When *CCHCHCHCC → *CCCHCHCC + *H over Ir(100) is calculated with harmonic transition-state theory on rev-vdW-DF2 (remark: this method missed its lab check on barriers), the log10 of the forward rate constant in s⁻¹ (200 °C) is 8.9, the log10 of the forward rate constant in s⁻¹ (300 °C) is 9.7, the log10 of the forward rate constant in s⁻¹ (400 °C) is 10.2 and the log10 of the backward rate constant in s⁻¹ (300 °C, per site at unit coverages) is 5.6.

When the reaction (CH3)2NNH2* → N(CH3)2* + NH2* on Ru(0001) precovered with 1.9 (MeCp) per nm² (supercell area of 1.59 nm²) is calculated with harmonic transition-state theory on r²SCAN+rVV10//rev-vdW-DF2 (remark: the same calculation in rev-vdW-DF2 missed its lab check on clean surfaces' barriers; may be too fast, as any rise to the separated fragments isn't counted), the log10 of the forward rate constant in s⁻¹ (200 °C) is 9.6, the log10 of the forward rate constant in s⁻¹ (300 °C) is 10.2 and the log10 of the forward rate constant in s⁻¹ (400 °C) is 10.7.

When the surface reaction HfF3_ads → HfF2_ads + F_ads on HfN(100), Hf/N termination is calculated with harmonic transition-state theory on r²SCAN+rVV10//rev-vdW-DF2 (remark: the same calculation in rev-vdW-DF2 missed its lab check on barriers), the log10 of the forward rate constant in s⁻¹ (200 °C) is 0.7, the log10 of the forward rate constant in s⁻¹ (300 °C) is 2.7, the log10 of the forward rate constant in s⁻¹ (400 °C) is 4.1 and the log10 of the backward rate constant in s⁻¹ (300 °C, per site at unit coverages) is 4.9.

We ran harmonic transition-state theory on r²SCAN+rVV10//rev-vdW-DF2 on the decomposition of adsorbed Si(CH3)2(OC(CH3)(CHC(CH3)(O))) to adsorbed Si(CH3)(OC(CH3)(CHC(CH3)(O))) and adsorbed CH3 on Cu(111) (remark: the same calculation in rev-vdW-DF2 missed its lab check on barriers) and found that its log10 of the forward rate constant in s⁻¹ (200 °C) is 1.4, its log10 of the forward rate constant in s⁻¹ (300 °C) is 3.4, its log10 of the forward rate constant in s⁻¹ (400 °C) is 4.9 and its log10 of the backward rate constant in s⁻¹ (300 °C, per site at unit coverages) is 8.6.

When Rh(acac)(CO)2* → Rh(CH3C(O)CHC(CH2)O)(CO)2* + H* on Rh(111) with a CO precoverage of 3.8 per nm² (1.57 nm² cell, acac: acetylacetonate) is calculated with harmonic transition-state theory on rev-vdW-DF2 (remark: this method missed its lab check on clean surfaces' barriers; may be too fast, as any rise to the separated fragments isn't counted), the log10 of the forward rate constant in s⁻¹ (200 °C) is 8.9, the log10 of the forward rate constant in s⁻¹ (300 °C) is 9.5, the log10 of the forward rate constant in s⁻¹ (400 °C) is 10.0 and the log10 of the reaction probability per collision from the gas (300 °C, if the layer doesn't block it) is 0.0.

We ran harmonic transition-state theory on r²SCAN+rVV10//rev-vdW-DF2 on the surface reaction MoBr4* + SiH3* ⟶ MoBr3* + SiH3Br* on the Si-terminated Mo5Si3(110) slab (remark: the same calculation in rev-vdW-DF2 missed its lab check on barriers; close to its periodic image, so may depend on the cell's size) and found that its log10 of the forward rate constant in s⁻¹ (200 °C, per site at unit coverages) is 0.2, its log10 of the forward rate constant in s⁻¹ (300 °C, per site at unit coverages) is 2.4, its log10 of the forward rate constant in s⁻¹ (400 °C, per site at unit coverages) is 3.9 and its log10 of the backward rate constant in s⁻¹ (300 °C, per site at unit coverages) is -8.8.

We ran harmonic transition-state theory on rev-vdW-DF2 on hydrogen transfer to the surface (SiH4* → SiH3* + H*) on tetragonal WSi2(112) with Si termination and an initial Si adatom density of 14.5 nm⁻² (supercell area of 1.24 nm²) (remark: this method missed its lab check on clean surfaces' barriers; the surface itself rearranges; the layer rearranges into a lower form than its reference; an adsorbed state may be short-lived; the search may have missed a lower arrangement of the layer) and found that its log10 of the forward rate constant in s⁻¹ (200 °C) is 7.0, its log10 of the forward rate constant in s⁻¹ (300 °C) is 7.7 and its log10 of the forward rate constant in s⁻¹ (400 °C) is 8.2.

When the reaction AlH(CH3)2Cl* → AlH(CH3)Cl* + CH3* on Al-terminated Ni2Al3(10-11) is calculated with harmonic transition-state theory on rev-vdW-DF2 (remark: this method missed its lab check on barriers), the log10 of the forward rate constant in s⁻¹ (200 °C) is 8.7, the log10 of the forward rate constant in s⁻¹ (300 °C) is 9.2, the log10 of the forward rate constant in s⁻¹ (400 °C) is 9.6 and the log10 of the backward rate constant in s⁻¹ (300 °C, per site at unit coverages) is 4.5.

We ran harmonic transition-state theory on optB88-vdW//rev-vdW-DF2 on the reaction SiCl4* → SiCl3* + Cl* on Ru/Si-terminated CsCl-type RuSi(110) precovered with 2.1 tmm per nm² (0.97 nm² cell, tmm: trimethylenemethane) (remark: the same calculation in rev-vdW-DF2 missed its lab check on clean surfaces' barriers; may be too fast, as any rise to the separated fragments isn't counted; DFT didn't follow the whole path) and found that its log10 of the forward rate constant in s⁻¹ (200 °C) is 4.8, its log10 of the forward rate constant in s⁻¹ (300 °C) is 6.1, its log10 of the forward rate constant in s⁻¹ (400 °C) is 7.1 and its log10 of the reaction probability per collision from the gas (300 °C, if the layer doesn't block it) is -4.2.

When CH3OH(ads) → CH3(ads) + OH(ads) on Mo/Si-terminated t-MoSi2(110) is calculated with harmonic transition-state theory on r²SCAN+rVV10//rev-vdW-DF2 (remark: the same calculation in rev-vdW-DF2 missed its lab check on barriers), the log10 of the forward rate constant in s⁻¹ (200 °C) is -2.6, the log10 of the forward rate constant in s⁻¹ (300 °C) is 0.3, the log10 of the forward rate constant in s⁻¹ (400 °C) is 2.3, the log10 of the backward rate constant in s⁻¹ (300 °C, per site at unit coverages) is -6.3 and the log10 of the reaction probability per collision from the gas (300 °C) is -8.0.

When the elementary step BH3(ad) → BH2(ad) + H(ad) on acac-modified Mo(321) (ligand density 1.8 nm⁻²) (1.67 nm² cell, acac: acetylacetonate) is calculated with harmonic transition-state theory on rev-vdW-DF2 (remark: this method missed its lab check on clean surfaces' barriers; the layer has a lower arrangement that the search missed), the log10 of the forward rate constant in s⁻¹ (200 °C) is 13.0, the log10 of the forward rate constant in s⁻¹ (300 °C) is 13.1, the log10 of the forward rate constant in s⁻¹ (400 °C) is 13.1 and the log10 of the backward rate constant in s⁻¹ (300 °C, per site at unit coverages) is 6.6.

We ran harmonic transition-state theory on r²SCAN+rVV10//rev-vdW-DF2 on the reaction Ta(CH3)3Cl2* → Ta(CH3)2Cl2* + CH3* on Al-terminated Al3Ta(110) precovered with 17.2 Al per nm² (1.4 nm² cell) (remark: the same calculation in rev-vdW-DF2 missed its lab check on clean surfaces' barriers; may be too fast, as any rise to the separated fragments isn't counted; DFT didn't follow the whole path) and found that its log10 of the forward rate constant in s⁻¹ (200 °C) is 4.2, its log10 of the forward rate constant in s⁻¹ (300 °C) is 5.6, its log10 of the forward rate constant in s⁻¹ (400 °C) is 6.5 and its log10 of the reaction probability per collision from the gas (300 °C) is -7.8.

When the elementary step Co(CO)3(NO)* → Co(CO)2(NO)* + CO* on the Al/Co termination of CoAl(110) in the presence of 17.6 preadsorbed Co atoms/nm² (supercell area of 0.91 nm²) is calculated with harmonic transition-state theory on rev-vdW-DF2 (remark: this method missed its lab check on clean surfaces' barriers; it may split as it lands; only an estimate, as no saddle converged; may be too fast, as any rise to the separated fragments isn't counted; further bonds break past the saddle), the log10 of the forward rate constant in s⁻¹ (200 °C) is 9.9, the log10 of the forward rate constant in s⁻¹ (300 °C) is 10.4 and the log10 of the forward rate constant in s⁻¹ (400 °C) is 10.7.

We ran harmonic transition-state theory on optB88-vdW//rev-vdW-DF2 on the reaction AlH3Cl* → AlH3* + Cl* on Al/Cu-terminated θ-CuAl2(101) (remark: the same calculation in rev-vdW-DF2 missed its lab check on barriers) and found that its log10 of the forward rate constant in s⁻¹ (200 °C) is 11.2, its log10 of the forward rate constant in s⁻¹ (300 °C) is 11.4, its log10 of the forward rate constant in s⁻¹ (400 °C) is 11.6 and its log10 of the backward rate constant in s⁻¹ (300 °C, per site at unit coverages) is 9.6.

We ran harmonic transition-state theory on optB88-vdW//rev-vdW-DF2 on the reaction Si3H8* → SiH3SiH2* + SiH3* on Si-terminated CoSi2(111) precovered with 6.3 CH2CHCH2 per nm² (supercell area of 1.12 nm²) (remark: the same calculation in rev-vdW-DF2 missed its lab check on clean surfaces' barriers; the surface itself rearranges; the search may have missed a lower arrangement of the layer; no saddle, and the path may rise further) and found that its log10 of the forward rate constant in s⁻¹ (200 °C) is -15.6, its log10 of the forward rate constant in s⁻¹ (300 °C) is -10.3, its log10 of the forward rate constant in s⁻¹ (400 °C) is -6.7 and its log10 of the reaction probability per collision from the gas (300 °C, if the layer doesn't block it) is -21.2.

We ran harmonic transition-state theory on rev-vdW-DF2 on the reaction SiBr3N(CH3)2* → N(CH3)2* + SiBr3* on Si-terminated ZrSi2(021) (axes c < a < b) (remark: this method missed its lab check on barriers; only an estimate, as no saddle converged) and found that its log10 of the forward rate constant in s⁻¹ (200 °C) is 2.0, its log10 of the forward rate constant in s⁻¹ (300 °C) is 3.9, its log10 of the forward rate constant in s⁻¹ (400 °C) is 5.2, its log10 of the backward rate constant in s⁻¹ (300 °C, per site at unit coverages) is -8.0 and its log10 of the reaction probability per collision from the gas (300 °C) is -8.0.

We ran harmonic transition-state theory on r²SCAN+rVV10//rev-vdW-DF2 on *CHCCHCHO → *CHCHCCH + *O over Pt(111) (remark: the same calculation in rev-vdW-DF2 missed its lab check on barriers) and found that its log10 of the forward rate constant in s⁻¹ (200 °C) is -5.4, its log10 of the forward rate constant in s⁻¹ (300 °C) is -2.3, its log10 of the forward rate constant in s⁻¹ (400 °C) is 0.0 and its log10 of the backward rate constant in s⁻¹ (300 °C, per site at unit coverages) is 0.8.

We ran harmonic transition-state theory on RPBE//rev-vdW-DF2 on the reaction TiCpCl3* → TiCl3* + (Cp)* on Si-terminated C54-TiSi2(111) precovered with 3.3 (Cp) per nm² (supercell area of 1.82 nm²) (remark: only an estimate, as no saddle converged; may be too fast, as any rise to the separated fragments isn't counted; the reactant is unbound in this method, so this means little) and found that its log10 of the forward rate constant in s⁻¹ (200 °C) is -15.3, its log10 of the forward rate constant in s⁻¹ (300 °C) is -10.2 and its log10 of the forward rate constant in s⁻¹ (400 °C) is -6.6.

We ran harmonic transition-state theory on r²SCAN+rVV10//rev-vdW-DF2 on the reaction Ni(iPr-dad)2* → Ni(iPr-dad)* + iPr-dad* on Ni/Si-terminated NiSi(111) precovered with 1.3 N(CH3)2 per nm² (1.54 nm² cell, iPr-dad: 1,4-diisopropyl-1,4-diazabutadiene) (remark: the same calculation in rev-vdW-DF2 missed its lab check on clean surfaces' barriers; the barrier may be too high, as the path starts above the reactants' lowest state; DFT didn't follow the whole path; may be too fast, as any rise to the separated fragments isn't counted) and found that its log10 of the forward rate constant in s⁻¹ (200 °C) is 6.3, its log10 of the forward rate constant in s⁻¹ (300 °C) is 7.2 and its log10 of the forward rate constant in s⁻¹ (400 °C) is 7.9.

When the reaction SiCl4* → SiCl3* + Cl* on Si-terminated IrSi(011) (axes b < a < c) precovered with 2.5 CH2CHCH2 per nm² (supercell area of 1.57 nm²) is calculated with harmonic transition-state theory on optB88-vdW//rev-vdW-DF2 (remark: the same calculation in rev-vdW-DF2 missed its lab check on clean surfaces' barriers; the barrier may be too high, as the path starts above the reactants' lowest state; may be too fast, as any rise to the separated fragments isn't counted), the log10 of the forward rate constant in s⁻¹ (200 °C) is 1.0, the log10 of the forward rate constant in s⁻¹ (300 °C) is 3.0, the log10 of the forward rate constant in s⁻¹ (400 °C) is 4.4 and the log10 of the reaction probability per collision from the gas (300 °C, if the layer doesn't block it) is -8.5.

When the reaction AlH(CH3)2* → Al(CH3)2* + H* on Al-terminated RuAl(100) precovered with 1.9 tmm per nm² (1.07 nm² cell, tmm: trimethylenemethane) is calculated with harmonic transition-state theory on rev-vdW-DF2 (remark: this method missed its lab check on clean surfaces' barriers), the log10 of the forward rate constant in s⁻¹ (200 °C) is -1.1, the log10 of the forward rate constant in s⁻¹ (300 °C) is 1.5, the log10 of the forward rate constant in s⁻¹ (400 °C) is 3.3, the log10 of the backward rate constant in s⁻¹ (300 °C, per site at unit coverages) is 8.0 and the log10 of the reaction probability per collision from the gas (300 °C, if the layer doesn't block it) is -0.6.

We ran harmonic transition-state theory on r²SCAN+rVV10//rev-vdW-DF2 on the reaction Cu(acac)2* → Cu(CH3C(O)CHC(CH2)O)(acac)* + H* on Al/Cu-terminated η2-CuAl(001) (axes b < c < a) (acac: acetylacetonate) (remark: the same calculation in rev-vdW-DF2 missed its lab check on barriers; it probably has a faster way to split) and found that its log10 of the forward rate constant in s⁻¹ (200 °C) is 3.5, its log10 of the forward rate constant in s⁻¹ (300 °C) is 4.8, its log10 of the forward rate constant in s⁻¹ (400 °C) is 5.8, its log10 of the backward rate constant in s⁻¹ (300 °C, per site at unit coverages) is -0.7 and its log10 of the reaction probability per collision from the gas (300 °C) is 0.0.

We ran harmonic transition-state theory on RPBE//rev-vdW-DF2 on the reaction NbCp2* → Nb(cyclo[CCHCHCHCH])(Cp)* + H* on Si-terminated NbSi2(10-12) (remark: an adsorbate's ring lies on the surface, and has nearly left its metal) and found that its log10 of the forward rate constant in s⁻¹ (200 °C) is 12.9, its log10 of the forward rate constant in s⁻¹ (300 °C) is 13.0 and its log10 of the forward rate constant in s⁻¹ (400 °C) is 13.1.

We ran harmonic transition-state theory on RPBE//rev-vdW-DF2 on the reaction Al(C2H5)2(EtCp)* → Al(C2H5)2* + (EtCp)* on Al/Ir-terminated IrAl(110) (remark: an adsorbate's ring lies on the surface, and has nearly left its metal) and found that its log10 of the forward rate constant in s⁻¹ (200 °C) is 6.3, its log10 of the forward rate constant in s⁻¹ (300 °C) is 7.5 and its log10 of the forward rate constant in s⁻¹ (400 °C) is 8.4.

We ran harmonic transition-state theory on r²SCAN+rVV10//rev-vdW-DF2 on the reaction ZrCl4* + AlCl3* → AlCl4* + ZrCl3* on Al-terminated D023-ZrAl3(110) (remark: the same calculation in rev-vdW-DF2 missed its lab check on barriers; a much lower path may exist; further bonds break past the saddle) and found that its log10 of the forward rate constant in s⁻¹ (200 °C, per site at unit coverages) is -9.3, its log10 of the forward rate constant in s⁻¹ (300 °C, per site at unit coverages) is -5.5, its log10 of the forward rate constant in s⁻¹ (400 °C, per site at unit coverages) is -2.8 and its log10 of the backward rate constant in s⁻¹ (300 °C, per site at unit coverages) is 3.0.

When the bond scission step AlI3* → AlI2* + I* on the Al/Ni-terminated (110) facet of NiAl at an initial coverage of 7.5 Cl* per nm² (supercell area of 0.94 nm²) is calculated with harmonic transition-state theory on r²SCAN+rVV10//rev-vdW-DF2 (remark: the same calculation in rev-vdW-DF2 missed its lab check on clean surfaces' barriers; it may split as it lands; the saddle has no imaginary mode on a rigid slab; may be too fast, as any rise to the separated fragments isn't counted), the log10 of the forward rate constant in s⁻¹ (200 °C) is 7.8, the log10 of the forward rate constant in s⁻¹ (300 °C) is 8.6 and the log10 of the forward rate constant in s⁻¹ (400 °C) is 9.2.

When the reaction SiH3N(CH3)2* → N(CH3)2* + SiH3* on Ni-terminated δ-Ni2Si(100) (axes b < a < c) precovered with 2.9 PF3 per nm² (supercell area of 1.05 nm²) is calculated with harmonic transition-state theory on RPBE//rev-vdW-DF2 (remark: the layer rearranges into a higher form than its reference, and a lower one may exist; an adsorbed state may be short-lived; it may split as it lands; may be too fast, as any rise to the separated fragments isn't counted), the log10 of the forward rate constant in s⁻¹ (200 °C) is 2.5, the log10 of the forward rate constant in s⁻¹ (300 °C) is 4.3 and the log10 of the forward rate constant in s⁻¹ (400 °C) is 5.6.

We ran harmonic transition-state theory on r²SCAN+rVV10//rev-vdW-DF2 on cleavage of MoF6* into MoF5* + F* on a Mo3Si(110) slab terminated by Si and pre-covered by 5.9 CH3 per nm² (supercell area of 1.35 nm²) (remark: the same calculation in rev-vdW-DF2 missed its lab check on clean surfaces' barriers; the layer rearranges into a higher form than its reference, and a lower one may exist; DFT didn't follow the whole path; may be too fast, as any rise to the separated fragments isn't counted) and found that its log10 of the forward rate constant in s⁻¹ (200 °C) is 2.1, its log10 of the forward rate constant in s⁻¹ (300 °C) is 3.8 and its log10 of the forward rate constant in s⁻¹ (400 °C) is 4.9.

When cyclo[C(CH3)(SiH)CHCHCHCH](ads) → MeCp(ads) + SiH(ads) on HfSi(210) with Si termination (b < c < a setting) is calculated with harmonic transition-state theory on r²SCAN+rVV10//rev-vdW-DF2 (remark: the same calculation in rev-vdW-DF2 missed its lab check on barriers), the log10 of the forward rate constant in s⁻¹ (200 °C) is 6.5, the log10 of the forward rate constant in s⁻¹ (300 °C) is 7.7, the log10 of the forward rate constant in s⁻¹ (400 °C) is 8.5 and the log10 of the backward rate constant in s⁻¹ (300 °C, per site at unit coverages) is 3.4.